DFT results

formula & symmetry & method & ΔH$_f$ [eV atom⁻¹] \\
\hline
intermetallic WNiRh$_2$ & I4/mmm, tetragonal & DFT (r2SCAN) & -0.18 \\
AcPuO$_5$ (actinium plutonium oxide) & Immm, orthorhombic & r²SCAN+U & -2.86 \\
intermetallic La$_3$IrAu & P$\bar{1}$, triclinic & DFT (r2SCAN) & -0.72 \\
intermetallic BaEuAg$_2$ & Pmn2$_1$, orthorhombic & DFT (r2SCAN) & -0.27 \\
T-Mg$_3$Mn$_2$Al$_{18}$ & - & DFT (r2SCAN) & -0.09 \\
Sr4Nb3O10(PO4) & P1 & DFT (r2SCAN) & -3.11 \\
Hf$_2$ZrNi$_2$Pd$_2$As$_4$ & Pm, monoclinic & DFT (r2SCAN) & -0.85 \\
intermetallic BaCaMgAl & F$\bar{4}$3m, cubic & DFT (r2SCAN) & -0.09 \\
intermetallic ScCuGa$_2$ & Cmcm, orthorhombic & DFT (r2SCAN) & -0.52 \\
Gd$_4$Al$_4$O$_{11}$ (gadolinium aluminum oxide) & P1, triclinic & DFT (r2SCAN) & -3.40 \\
SrCa2PdN & P4/mmm & DFT (r2SCAN) & -0.67 \\
intermetallic Pd$_4$PtIn & Cmmm, orthorhombic & DFT (r2SCAN) & -0.33 \\
Fr2InBr5 & I4mm & r²SCAN+rVV10 & -1.53 \\
Nb$_2$PTe$_2$ & R$\bar{3}$m, rhombohedral & r²SCAN+rVV10 & -0.74 \\
Ag$_2$CuBr$_6$ (silver copper bromide) & P2$_1$/c, monoclinic & r²SCAN+U+rVV10 & -0.34 \\
Y$_4$InAlO (yttrium indium aluminum oxide) & Cmcm, orthorhombic & DFT (r2SCAN) & -1.21 \\